At the r²SCAN level, Cu₂SeS (P-3m1) shows a volume of 19.2 Å³/atom.
According to r²SCAN, NbSbO5 (Cc) has a bulk modulus of 136 GPa.
At the HSE level, TaHfMg₃La₃O₁₂ (Ia-3) shows a calculated band gap of 5.98 eV.
At the r²SCAN level, a (2 0 1)-oriented surface of CoHoSi (Pnma) shows a surface energy of 1.63 J/m2.
According to r²SCAN, neutral V_Cd in Al₂Cd₁₅Ca₂Si₆O₃₂ (P-1) (Cd-rich conditions) has a formation energy of 3.05 eV.
According to r²SCAN, TiWSiO7 (P21) has a bulk modulus of 53 GPa.
At the r²SCAN level, WMg₃O₆ (R-3) shows a formation energy of -2.77 eV/atom.
At the r²SCAN level, CuReO4 (I-4) shows a shear modulus of 3 GPa and a Young's modulus of 6 GPa.